Calculated properties

Formula	Case	Theory	Remark	Result
(101)-oriented α-cristobalite SiO2 with a single-silanol surface concentration of 4.9 × 10¹⁴ cm⁻²	surface O atom (bonded to 2 Si; 2.9 Å below the surface's top heavy atom; one of 8 alike)	r²SCAN ΔSCF on r²SCAN+rVV10 geometries	its lab check passed, but had no case like this	EB(O 1s) (E_vac = 0, calibrated to one experimental line) 537.98 eV
OH-terminated m-HfO2(-111) (terminal OH: 2.3 nm⁻², bridging OH: 2.3 nm⁻²)	surface O atom (bonded to Hf, and to Hf of the adsorbate; accepting an H bond from O; level with the adsorbate-free surface's top heavy atom) beside the adsorbed product of the step O-Hf(NEtMe)3* → O-Hf(NEtMe)(NMeCHMe)* + HNEtMe (earlier: Hf(NEtMe)4 binds at O-H and loses NEtMe as HNEtMe), coverage 0.76 per nm²	PBEsol ΔSCF on r²SCAN+rVV10 geometries	its lab check passed, but had no case like this; the product may have lower forms	O 1s XPS binding energy referred to the vacuum level of the surface before adsorption and calibrated to a single measured peak 535.11 eV; ΔEB(O 1s) relative to the substrate line -0.24 eV